DFT results

With WC, we obtain for the neutral phosphorus vacancy (VP) (site 5 of 5) in trigonal Al3Ga3P5As (space group No. 156) (supercell of 36 atoms) (remark: doubtful) a total magnetic moment per cell of 0.244 Bohr magnetons and a largest local magnetic moment (spin contribution) of 0.022 Bohr magnetons.
With r²SCAN, we obtain for nitrogen at the oxygen position (NO) (next to 1 Ge, 1 Si and 1 Ti) in orthorhombic SnGeTiSiO8 (space group No. 44) (1/24 substitution) a calculated widest gap in the density of states around EF of 1.843 eV and a calculated gap between the highest occupied and lowest unoccupied levels of 1.843 eV.
With BLYP, we obtain for a (100) slab of tetragonal ScLi (space group No. 129) (4.8-Å-thick slab) (remark: doubtful: it includes the strain energy of another functional's geometry) a surface energy σ of 0.71 J/m².
Calculations on an isolated sheet of 2H β-GaSe (3-layer-thick film) with r2SCAN+D4 yield an electron affinity (EA) of 3.82 eV. Experimentally, GaSe (phase not stated) has an electron affinity of 3.35 eV.
With GGA-PBE, we obtain for the neutral sulfur vacancy (VS) in monoclinic CoC2N2S2 (space group No. 12) (supercell of 28 atoms) a calculated gap between the highest occupied and lowest unoccupied levels of 0.000 eV.
Calculations on antimony at the germanium position (SbGe) (site 2 of 3) in rhombohedral Ge7Si (space group No. 146) (1/28 substitution) with GGA-PBEsol yield a near-Fermi-level density of states (DOS, window half-width ≈ 0.4 eV) of 0.246 states/eV per atom.
Calculations on Mg substituting for In in InGaTe2 (space group R-3m) (1 in 7) with optB88-vdW yield a near-Fermi-level density of states (DOS, window half-width ≈ 0.4 eV) of 0.388 states/eV per atom.
With GGA-PBE, we obtain for a (001) slab of C2/c FeSiO3 clinopyroxene (9.9-Å-thick slab) a surface energy σ of 1.26 J/m².
With revPBE+D3(BJ), we obtain for a (010) slab of orthorhombic SrBa (space group No. 65) (10.1-Å-thick slab) a near-Fermi-level density of states (DOS, window half-width ≈ 0.2 eV) of 1.183 states/eV per atom.
Calculations on As substituting for S (next to 3 Hg and 1 Zn) in MgHgZn2S4 (space group P3m1) (1 in 16) with HSE (remark: doubtful) yield a calculated widest gap in the density of states around EF of 1.205 eV, a total magnetic moment per cell of 0.000 Bohr magnetons and a largest local magnetic moment (spin contribution) of 0.000 Bohr magnetons.
Calculations on a (11-20) slab of rhombohedral ZnGaInO4 (space group No. 160) (4.9-Å-thick slab) with DFT-LDA yield an electron affinity (EA) of 4.92 eV.
With GGA-PBEsol, we obtain for cubic Sn4Co8VTi3 (space group No. 221) an atomic volume of 13.4 Å3/atom.
With PET-OMat-S (machine-learned potential), we obtain for Mg2WMoO8 (space group C2) a Hill shear modulus of 32.00 GPa, a VRH Young's modulus of 76.41 GPa and a maximum zone-centre vibrational frequency of the computational cell of 878.8 cm^-1.
With r2SCANh, we obtain for a neutral Ti interstitial in ZrTi3O8 (space group Pm) (24-atom cell) a calculated widest gap in the density of states around EF of 2.888 eV, a calculated gap between the highest occupied and lowest unoccupied levels of 0.960 eV, a total magnetic moment per cell of 2 Bohr magnetons and a largest local magnetic moment (spin contribution) of 0.660 Bohr magnetons.
With GGA-PBEsol, we obtain for tantalum at the tungsten position (TaW) in hP12-WB2 (space group No. 194) (6.25% Ta doping) a near-Fermi-level density of states (DOS, window half-width ≈ 0.4 eV) of 0.273 states/eV per atom.
With GGA-PBEsol, we obtain for cubic PrBa2SbO6 (space group No. 225) a near-Fermi-level density of states (DOS, window half-width ≈ 0.4 eV) of 0.630 states/eV per atom, a spin polarization ratio near the Fermi energy of 99.44 % and a largest local magnetic moment (spin contribution) of 1.802 Bohr magnetons.
Calculations on chromium at the cadmium position (CrCd) in cubic CdO (space group No. 225) (12.5% Cr doping) with HSE yield a largest local magnetic moment (spin contribution) of 3.109 Bohr magnetons.
Calculations on a (11-20) slab of rhombohedral GeSnSTe (space group No. 160) (6.3-Å-thick slab) with GGA-PBE yield a surface energy σ of 0.29 J/m².
Calculations on trigonal Ga12Te9Se2S (space group No. 157) with PBE+D3(BJ) yield a mass density of 5.306 g/cc, a nearest-neighbor distance averaged over all atoms of 2.529 Å, a cell parameter a of 6.921 Å, a c of 16.41 Å, an average bond length from Se to its 3 closest atoms of 2.562 Å and an average bond length from S to its 3 closest atoms of 2.433 Å.
Calculations on trigonal Ni2Co (space group No. 164) with MEAM (force field) yield a K0 of 209 GPa.
Calculations on the (110) surface of rock-salt TiN (space group Fm-3m) (4.5 Å film) with vdW-DF (remark: doubtful: it includes the strain energy of another functional's geometry) yield a surface energy σ of 2.84 J/m².
Calculations on the neutral antimony vacancy (VSb) in trigonal AlInAsSb (space group No. 156) (36-atom supercell, referenced to the pure elements) with GGA-PBEsol (remark: doubtful) yield a defect formation energy of 3.03 eV.
With GGA-PBEsol, we obtain for monoclinic Te2GeO6 (space group No. 14) an E_f of -1.29 eV atom⁻¹.
With GGA-PBE, we obtain for InP3O9 (space group Cc) a cell parameter a of 13.81 Å, a cell length b of 6.694 Å, a c of 9.849 Å, a mass density of 3.227 g/cc, a nearest-neighbor distance averaged over all atoms of 1.572 Å and a lattice angle β of the conventional cell of 127.4 °. Experimentally, it has a density of 3.41 g/cm³ (monoclinic, experimental density).
Calculations on a (0001) slab of C40 TaSi2 (8.7-Å-thick slab) with GGA-PBEsol yield a near-Fermi-level density of states (DOS, window half-width ≈ 0.2 eV) of 0.761 states/eV per atom.
With PBE+D3(BJ), we obtain for the (100) surface of SnGeO4 (space group P-421m) (9.2 Å film) a calculated E_gap of 1.30 eV.
With DFT-LDA, we obtain for bismuth at the tellurium position (BiTe) (site 3 of 3) in monoclinic Te5Se (space group No. 3) (1/20 substitution) (remark: doubtful: it includes the strain energy of another functional's geometry) a substitution energy of -0.07 eV.
With GGA-PBE, we obtain for a (11-20) slab of hexagonal NbP (space group No. 187) (10.0-Å-thick slab) an electron work function of 4.02 eV.
Calculations on orthorhombic WO2Br2 (space group No. 51) with DFT-LDA (remark: doubtful: it includes the strain energy of another functional's geometry) yield an E_f of -1.76 eV atom⁻¹. Measurements on WO2Br2 (phase not stated) find a formation enthalpy of -170.3 kcal/mol, or -1.477 eV/atom (298 K).
With AM05, we obtain for tellurium at the bromine position (TeBr) in a sheet of AuBr (12.5% Te doping) (remark: doubtful: the moment doesn't fit the electron count, so bands are partly filled on this k-mesh) a total magnetic moment per cell of 0.714 Bohr magnetons and a largest local magnetic moment (spin contribution) of 0.369 Bohr magnetons.
With r²SCAN, we obtain for neutral interstitial carbon (C_{i}) in orthorhombic Al8MoTi3 (space group No. 44) (supercell of 24 atoms) a max. displacement of host atoms of 0.183 Å.
With r²SCAN, we obtain for an isolated sheet of SnO an ionization energy of 5.66 eV.